Simulation summary

Formula; Space group; Case; expt.; Functional; Result
Ba5Cd2Sb4O2; C2/m, #12; -; -; r²SCAN+rVV10; bulk modulus 45 GPa
parawollastonite (CaSiO3); P21/c; -; CaSiO3 (perovskite, Pm-3m): bulk modulus 246 GPa (298 K, extrapolated to zero pressure (unquenchable phase), K0' fixed at 4, XRD compression); r2SCAN; bulk modulus 103 GPa
Ca6CdMnO8; P4/mmm, #123; -; -; r²SCAN+U; formation energy -2.88 eV/atom
Cs2I3O8(IO3); P63; -; -; HSE06; "calculated least direct gap 4.35 eV; density 4.86 g/cm³; energy above competing phases 10 meV/atom"
Hf5CuSb3; P6_3/mcm, #193; -; -; r2SCAN; magnetic moment 0.00 μB/atom
PdS2Cl6; P-1; (01-1) surface; -; r²SCAN+rVV10; surface energy 0.15 J/m2
KY(TeO3)2; Pnma, #62; temperature: 300, mass of: K, mass: 85.5; -; Boltzmann equation in r²SCAN, with K's mass set to 85.5; "mean lattice thermal conductivity at 300 K by the Boltzmann equation in r2SCAN, with one element's mass changed 0.84 W/(m K); lattice thermal conductivity in its best direction at 300 K by the Boltzmann equation in r2SCAN, with one element's mass changed 1.25 W/(m K); lattice thermal conductivity in its worst direction at 300 K by the Boltzmann equation in r2SCAN, with one element's mass changed 0.60 W/(m K); ratio of the best direction's lattice thermal conductivity to the worst's at 300 K by the Boltzmann equation in r2SCAN, with one element's mass changed 2.07; mean lattice thermal conductivity with one isotope of each element at 300 K by the Boltzmann equation in r2SCAN, with one element's mass changed 0.85 W/(m K); mean width of the phonons, as a share of their frequency, at 300 K by the Boltzmann equation in r2SCAN, with one element's mass changed 7.51 %"
Ag3TeSe4; Cmmm, #65; -; -; r²SCAN+rVV10; calculated band gap 0.00 eV